Calculated properties

We ran r2SCAN+rVV10 on Na15Nd12Bi7O36 (space group P1) (remark: 4f moments left out) and found that its magnetization M is 0.00 Bohr magnetons per atom.